Lu-substituted m-phase ZrO2 (P21/c) with a Lu cation fraction of 6.25% and a compensating O-vacancy fraction of 1.56% (in-plane lattice fixed to the polar phase's (001) plane at -2% biaxial strain, most stable orientation of this phase, one Zr30Lu2O63 special quasirandom structure) was studied in r2SCAN+rVV10 (remark: not checked against measurements), where its computed bandgap energy (counting any defect levels) equals 3.93 eV.